single W adatom on the Cu(111) surface alloy with 25 at.% Ag in the outermost layer / RPBE (remark: not checked against measurements; the added element's arrangement is assumed) / minimum activation energy for surface diffusion by hopping 0.468 eV / E_exch, barrier for swapping with a top-layer atom 0.659 eV
single W adatom on the Mo(110) surface alloy with 25 at.% Zn in the outermost layer / r2SCAN+rVV10 (remark: not checked against measurements; the added element's arrangement is assumed) / minimum activation energy for surface diffusion by hopping 1.637 eV / E_exch, barrier for swapping with a top-layer atom 1.200 eV
isolated Zr adatom on θ-TaN (0001) whose next N sites are all taken by NH / RPBE (remark: the same calculation in r2SCAN+rVV10 missed its lab check on barriers; it has partly or wholly broken a bond of the surface; an idealized termination) / minimum activation energy for surface diffusion by hopping 1.448 eV
isolated Pt adatom on strained Ag(111) (in-plane εxx = εyy = −1.5%) / RPBE (remark: not checked against measurements) / minimum activation energy for surface diffusion by hopping 0.036 eV
single Ta atom adsorbed on Ru(0001) with a monolayer of H in the fcc hollow sites / rev-vdW-DF2 (remark: the same calculation in r2SCAN+rVV10 missed its lab check on barriers; the adatom is metastable, as it's lower once it enters or rearranges the surface; it may sink or react before it hops) / minimum activation energy for surface diffusion by hopping 0.626 eV
Mg monomer on W(110) / GGA-PBEsol (remark: the same calculation in r2SCAN+rVV10 missed its lab check on barriers) / minimum activation energy for surface diffusion by hopping 0.241 eV
Na monomer on Ta(110) / r2SCAN+rVV10 (remark: this method missed its lab check on barriers) / minimum activation energy for surface diffusion by hopping 0.025 eV
adsorbed V monomer on graphene / r2SCAN+rVV10 (remark: this method missed its lab check on barriers) / minimum activation energy for surface diffusion by hopping 0.165 eV